With r²SCAN, we obtain for an As atom occupying a Sb lattice site (AsSb) in Ti₆CSb [No. 148] (1/4 substitution) a density of states N(E) averaged over approximately E_F ± 0.4 eV of 0.714 states/eV per atom.
With rVV10, we obtain for P substituting for Te (3-fold site) in Sn2Te3 [R-3m] (1 in 21) (remark: doubtful) a density of states N(E) averaged over approximately E_F ± 0.4 eV of 0.552 states/eV per atom.